Computed values

Calculations on wurtzite AlN co-doped with Be (4.17% of cation sites) and Si (4.17% of cation sites) (stress-free, one quasi-random Al44Be2Si2N48 cell) with DFT-PBEsol (remark: the same calculation in r2SCAN+rVV10 missed its lab check) yield an ordinary component of the high-frequency dielectric tensor, E ⊥ c of 4.56 and an εzz^∞ (z ∥ c) of 4.79.

With ωB97M-V//ωB97X-D3(BJ), we obtain for the gas-phase ion-pair formation e⁻ + InEt2Cl → InEt2⁺ + Cl⁻ + e⁻ (remark: not checked against measurements) a thermodynamic threshold (T = 0 K) of 6.48 eV.

With optB86b-vdW, we obtain for a parallel bilayer of PtS2 on H-MoTe2 in AbA BcA stacking (sites lettered from the bottom, anions in capitals, strained to a common lattice) (remark: not checked against measurements; sensitive to the choice of valence shells) a van der Waals gap (distance between facing atomic planes) of 3.014 Å.

Calculations on F on O's site in amorphous In-Ga oxide (In:Ga = 1:1) (at an O site originally bonded to Ga at 1.98 Å, Ga at 2.04 Å, In at 2.16 Å, In at 2.54 Å) with HISS (remark: a learned potential made the glass; not checked against measurements; one site in one model) yield an E_CBM - E(+/-) of -0.53 eV.

Calculations on magnesium-doped monoclinic Hf0.5Zr0.5O2, S.G. P21/c, 3.12% cation-site doping, O-site vacancies 1.56% compensating and 3.12% uncompensated (stress-free, one quasi-random Zr16Hf15MgO61 cell) with DFT-r2SCAN (remark: not checked against measurements) yield an average low-frequency dielectric constant at constant strain of 19.0, a direction-averaged optical permittivity of 5.11, a lowest principal static κ at fixed strain of 15.7, a middle eigenvalue of the static dielectric tensor at fixed strain of 19.7 and a highest principal component of the static clamped-strain permittivity of 21.6.

With ωB97M(2) with measured sublimation enthalpies and rev-vdW-DF2's formation energy of the solid, we obtain for the reaction 4/3 AlH3(N(CH3)3)(g) + 1/2 [RhCl(CO)2]2(g) → RhAl(s) + 1/3 AlCl3(g) + 4/3 N(CH3)3(g) + 2 CO(g) + 2 H2(g) (remark: the same calculation in ωB97M-V missed its lab check) a ΔHr at 298 K of -1.85 eV.

With r2SCAN-D4//ωB97X-D3(BJ), we obtain for the process GeHBr(g) + e⁻ → GeH(g) + Br⁺(g) + 2e⁻ (remark: not checked against measurements) a thermodynamic threshold (T = 0 K) of 15.35 eV.

With r2SCAN+rVV10, we obtain for tetragonal (P42/nmc) HfO2 with Ta on 6.25% of the cation sites and N on 3.12% of the anion sites (stress-free, one quasi-random Hf30Ta2O62N2 cell) (remark: not checked against measurements; the tetragonal cell is distorted, and is tetragonal only on average) a K_VRH of 95 GPa and a modulus of rigidity (Hill average) of 43 GPa.

Calculations on a single CO molecule on a suspended graphene membrane with a nanopore left by one missing six-membered ring and 6 oxygen atoms replacing the rim carbons with rev-vdW-DF2 on r2SCAN+rVV10 geometries (remark: r2SCAN+rVV10 missed its lab check on the few such cases measured) yield an adsorption energy E_ads in the physisorbed state (negative when bound) of -0.142 eV.

Calculations on a surface W atom (bonded to 10 W, and to C and O of the adsorbate; 0.1 Å above the adsorbate-free surface's top heavy atom; one of 2 alike) beside the adsorbed product of the step CoCp(CO)2 → Co(C5H5)(CO)* + CO* on clean W(110) surface (coverage 0.88 per nm²) with r2SCAN ΔSCF on r2SCAN+rVV10 geometries (remark: its lab check passed, but had no case like this; the product may have lower forms) yield a W 4f7/2 core-level binding energy relative to EF (calibrated against one experimental peak) of 31.38 eV, a tungsten 4f7/2 core-electron binding energy shift (ΔCEBE) from the same level in the substrate of -0.01 eV, an initial-state contribution to the W 4f7/2 core-level shift relative to the substrate peak of 0.14 eV and a final-state relaxation term in BE(W 4f7/2) − BE(substrate W 4f7/2) of -0.15 eV.

Calculations on GaN (P63mc) with Be on 2.78% of the Ga sites (1.2×10²¹ cm⁻³) (periodic array of neutral dopants, at the undoped r2SCAN lattice, no spin-orbit coupling) with DFT-r2SCAN (remark: not checked against measurements) yield a number of free holes per dopant atom of 1.

Calculations on an isolated neutral Ni–Os atom pair (lowest electronic state found, relative to the separate atoms) with scalar-relativistic MP2 (remark: not checked against measurements; lacks spin-orbit coupling, which matters here; less sure, as one determinant describes the pair poorly) yield an interaction energy ΔE_int at 1.6 Å of 4.554 eV, an interaction energy ΔE_int at 1.8 Å of -0.715 eV and an interaction energy ΔE_int at 2 Å of -0.694 eV.